When Ca2RhSbO6 in P21/c (at 300 K) is calculated with DFT (r2SCAN), the cubic anharmonic force as a percentage of the harmonic force at classical thermal displacements is 16, the four-phonon share of heat-carrying phonon scattering in per cent is 13 and the Wigner coherence term as a percentage of total κL is 8.